According to MACE-MPA-0 (machine-learned potential), Mn2InAl (space group P4/mmm) (remark: without LO-TO splitting) has a top optical phonon of 270 cm-1.
At the r²SCAN+rVV10 level, CrZn12 (space group Im-3) (remark: not the ground state) shows a density of states within about 0.4 eV of the Fermi level of 0.339 states/eV per atom, a spin polarisation near the Fermi level of 2.79 % and a largest spin moment on one atom of 3.347 μB.